[MACE-MPA-0 (machine-learned potential)] Sc4GaN5 (I4/m): bulk modulus K = 196 GPa
[PBEsol] ordered ScAs0.5Sb0.5 (#123): bulk modulus K = 80 GPa
[PBEsol] Ag2Pd5S (#107): bulk modulus K = 142 GPa
[SevenNet-0 (machine-learned potential)] Cr6WSi (Pm-3): bulk modulus K = 229 GPa
[PET-MAD-S 1.6 (machine-learned potential)] Cu7Au3 (#12): bulk modulus K = 134 GPa
[N12] AlIn3As2Sb2 (#25): bulk modulus K = 50 GPa
[vdW-DF3-opt2] PbZnNaSb (#216): bulk modulus K = 35 GPa
[PBEsol] MoTi3C4 (#139): bulk modulus K = 297 GPa
[HSE06] AlCuZr (#189): bulk modulus K = 127 GPa
[rev-vdW-DF2] Pb2GeI6 (R-3m): bulk modulus K = 15 GPa
[HSE06] AgScO2 (#194): bulk modulus K = 132 GPa
[r²SCAN] WCoNiCu (Pmmm): bulk modulus K = 250 GPa
[PBEsol] CuSrGe3 (#107), keeping the SrPdGe3 lattice: bulk modulus K = 61 GPa
[HSE12s] Mo5Nb3 (#123): bulk modulus K = 254 GPa
[PET-OMAD-S (machine-learned potential)] CdAl2Te4 (P-42m): bulk modulus K = 32 GPa
[r²SCAN] HgPdZrMg (#216): bulk modulus K = 114 GPa